We ran PBEsol on In3GaSbAs3 (space group P3m1) and found that its lowest ω_opt(Γ) (< 0 if imaginary) is 28.18 cm^-1.
When Sc3Ir2Ag (space group P4/mmm) is calculated with HSE06, the lowest ω_opt(Γ) (< 0 if imaginary) is 77.69 cm^-1.
When YZrZnCd (space group I4/mmm) is calculated with HSE12s, the lowest ω_opt(Γ) (< 0 if imaginary) is 68.67 cm^-1.
We ran PBEsol on TaVSn (space group Imma) (lattice fixed to that of TaVGa) and found that its lowest ω_opt(Γ) (< 0 if imaginary) is 41.28 cm^-1.
We ran HISS on YGaO3 (space group R-3c) and found that its lowest ω_opt(Γ) (< 0 if imaginary) is -114.5 cm^-1.
We ran r2SCAN on c-Zr3N4 (space group I-43d) (-1% biaxial strain in the (001) plane) and found that its lowest ω_opt(Γ) (< 0 if imaginary) is 132.6 cm^-1.
When CaCu4P2 (space group R-3m) (on the lattice of CaCu4As2) is calculated with HSE06, the lowest ω_opt(Γ) (< 0 if imaginary) is 18.91 cm^-1.
We ran PBEsol on Ba3Sc4O9 (space group R-3m) and found that its lowest ω_opt(Γ) (< 0 if imaginary) is -73.60 cm^-1, its relative permittivity εr (electronic contribution, averaged over directions) is 4.768, its n∞ (orientational average) is 2.183 and its double refraction (ne − no) is 0.069.
We ran MACE-MPA-0 (machine-learned potential) on Ti2Ir3Ga (space group P4/mmm) and found that its lowest ω_opt(Γ) (< 0 if imaginary) is 71.60 cm^-1.
When Ti4Si3Pt (space group Cmmm) is calculated with PET-MAD-S 1.6 (machine-learned potential), the lowest ω_opt(Γ) (< 0 if imaginary) is 121.1 cm^-1.
When InGa3P2As2 (space group P3m1) (at 2 GPa) is calculated with LDA, the lowest ω_opt(Γ) (< 0 if imaginary) is 44.46 cm^-1.
We ran rVV10 on Mg2Al2S2Se3 (space group P-3m1) and found that its lowest ω_opt(Γ) (< 0 if imaginary) is 38.49 cm^-1.
We ran PBEsol on Cu2In2S3Te (space group C2) (under +2.4% shear between [100] and [010]) and found that its lowest ω_opt(Γ) (< 0 if imaginary) is 63.76 cm^-1.
We ran PET-OMat-S (machine-learned potential) on Pd2PtAl3 (space group P4/mmm) and found that its lowest ω_opt(Γ) (< 0 if imaginary) is 64.11 cm^-1.
When Rb2AcBiS4 (space group P2/m) (4 GPa) is calculated with PET-OMat-S (machine-learned potential), the lowest ω_opt(Γ) (< 0 if imaginary) is 42.03 cm^-1.
When CuGaAl (space group F-43m) is calculated with PBEsol, the lowest ω_opt(Γ) (< 0 if imaginary) is 190.9 cm^-1, the electron-phonon coupling constant λ is 0.318 and the mean free path le of conduction electrons at 300 K is 19.95 nm.
We ran PET-MAD-S 1.6 (machine-learned potential) on tetragonal PtS (under +0.75% shear between [110] and [001]) and found that its lowest ω_opt(Γ) (< 0 if imaginary) is 106.8 cm^-1.
We ran LDA on BAl3P3As (space group Pm) and found that its lowest ω_opt(Γ) (< 0 if imaginary) is 77.87 cm^-1.
We ran r2SCAN on ZrW2Mo5 (space group I4/mmm) (lattice fixed to that of TaW2Mo5) and found that its lowest ω_opt(Γ) (< 0 if imaginary) is 127.3 cm^-1.
We ran PBEsol on Ti3Co (space group Immm) (under +1.5% shear between [100] and [001]) and found that its lowest ω_opt(Γ) (< 0 if imaginary) is 146.0 cm^-1.
When NbIn2 (space group P4/mmm) is calculated with PET-MAD-S 1.6 (machine-learned potential), the lowest ω_opt(Γ) (< 0 if imaginary) is 74.09 cm^-1.
When PtAlSi (space group F-43m) is calculated with PBEsol, the lowest ω_opt(Γ) (< 0 if imaginary) is 245.6 cm^-1 and the mean free path le of conduction electrons at 300 K is 10.55 nm.
When Sr6AlFeO2 (space group Fm-3m) ([111] axis strained by -1.5%, remaining dimensions unchanged) is calculated with r2SCAN (remark: doubtful), the lowest ω_opt(Γ) (< 0 if imaginary) is -34.95 cm^-1.
We ran PBEsol on Y3Fe2Hg (space group P4/mmm) (remark: not the ground state) and found that its lowest ω_opt(Γ) (< 0 if imaginary) is 49.89 cm^-1.
When KAlSnO4 (space group I-4) is calculated with r2SCAN, the lowest ω_opt(Γ) (< 0 if imaginary) is 97.54 cm^-1, the relative permittivity εr (electronic contribution, averaged over directions) is 2.606, the n∞ (orientational average) is 1.614 and the double refraction (ne − no) is -0.011.
When PbZnTe2 (space group P-4m2) is calculated with PBEsol, the lowest ω_opt(Γ) (< 0 if imaginary) is -25.61 cm^-1.
When TaWNb4 (space group Cmmm) is calculated with r2SCAN, the lowest ω_opt(Γ) (< 0 if imaginary) is 126.8 cm^-1.
When CdZn2S2Se (space group C222) ((001) biaxial strain, ε = +0.5%) is calculated with HSE06, the lowest ω_opt(Γ) (< 0 if imaginary) is 34.32 cm^-1.
We ran PBEsol on PtZn2 (space group P-3m1) and found that its lowest ω_opt(Γ) (< 0 if imaginary) is 82.53 cm^-1.
When Hf2RuPd (space group Fm-3m) is calculated with PET-OMAD-S (machine-learned potential), the lowest ω_opt(Γ) (< 0 if imaginary) is 104.6 cm^-1.
When YRhIn2 (space group Cmcm) (+1.6% (100) biaxial strain, out-of-plane dimension fixed) is calculated with r2SCAN, the lowest ω_opt(Γ) (< 0 if imaginary) is 77.08 cm^-1.
When Ir3Pd3Ge2Si (space group P-6) is calculated with PET-OMAD-S (machine-learned potential), the lowest ω_opt(Γ) (< 0 if imaginary) is 52.15 cm^-1.